DFT results

r²SCAN run on AlN in P63mc, wurtzite structure, in tension along [0001], other stresses relaxed finished: ρv² of the slowest elastic wave at 15% elongation = 53.1 GPa
binary-encounter-Bethe (BEB) theory on Hartree-Fock orbitals with an ωB97M-V threshold run on gaseous Bi(SH)2, name: bis(sulfanyl)bismuth (remark: not checked against measurements) finished: total electron-impact ionization cross section Q_ion(50 eV) = 13.0 Å², total electron-impact ionization cross section Q_ion(70 eV) = 12.9 Å², total electron-impact ionization cross section Q_ion(100 eV) = 11.8 Å², total electron-impact ionization cross section Q_ion(200 eV) = 8.60 Å², total electron-impact ionization cross section Q_ion(500 eV) = 4.72 Å², total electron-impact ionization cross section Q_ion(1000 eV) = 2.78 Å²
r2SCAN+rVV10 run on hydrogenated amorphous SiCN with 21 atomic percent hydrogen (simulated as Si46N32C26H28), reaction Si-N + H2O → Si-OH + H-N of one molecule with one Si-N bond, at one 1.79 Å bond picked as typical, with the attacked Si bonded to 3 N and 1 C, and the leaving N to 3 Si at angles of 116° and 120° to the bond, before the molecule comes (remark: the glass is a bond-switching model) finished: QTAIM charge of the attacked Si center = 3.01 e, net Bader charge on the departing N = -2.29 e
RPBE on rescaled r2SCAN geometries run on Ru in P63/mmc, cleavage through a sheet of interstitial F in the (0001) plane, 3.95 F per nm² or 1 per 4 primitive cells of the plane, neutral cell, cut between atomic planes 2.13 Å apart (remark: not checked against measurements) finished: W_sep(with F) − W_sep(pure) per F atom for rigid cleavage = -4.11 eV, ideal cleavage strength (rigid separation, estimated at the opening where the r2SCAN stress peaks) = 19.8 GPa, peak traction change Δσ_max/σ_max,0 relative to the pure crystal (estimated at the r²SCAN peak opening) = -43.3 %
ωB97M(2)//PBE0-D3(BJ) run on gas-phase reaction IrCp(chd) + H2 → IrH(chd) + CpH, chd: 1,3-cyclohexadiene (remark: not checked against measurements; the saddle lies below the separated products; oxidative addition wasn't searched) finished: one-step enthalpic barrier at 298 K, measured from the isolated reactants = 162.1 kJ/mol
ωB97M-V/SMD//B3LYP-D4 run on the aqueous cleavage of the Si-Si bond of Si(NH2)3-SiH3 (a cluster model of silicon-rich nitride) by HF, 3 further explicit waters, etchant at 1 mol/L, an alternative to the lowest path found, associative path (remark: this method missed its lab check) finished: Gibbs free energy barrier at 25 °C (largest rise from the reactants or any preceding minimum) = 75.0 kJ/mol
GGA-PBEsol run on Cu in Fm-3m, silver impurity atom on the (111) facet, unreconstructed Cu(557), A steps ({100} microfacets), 12.4 Å wide terraces, 1 Ag atom per 7.6 Å of step edge, with respect to Ag replacing a first-layer Cu atom in the middle of the terrace (remark: not checked against measurements) finished: E_site (solute replacing Cu at the step edge) = -0.17 eV, relative energy of the solute on a first-layer Cu lattice site at the base of the step = 0.05 eV, E_site (solute adatom attached to the step, μ_Cu = E_bulk per atom) = -0.03 eV, site energy of the solute adsorbed on the terrace, with a bulk reservoir for the extra copper atom = 0.50 eV
r2SCAN+rVV10//rev-vdW-DF2 run on elementary step RhCl(PF3)2* + B* → Rh(PF3)2* + BCl* on Rh(111) (remark: this method puts whole depositions too far uphill; the slab's lower magnetic state isn't used) finished: ΔrE for separately adsorbed species = -0.02 eV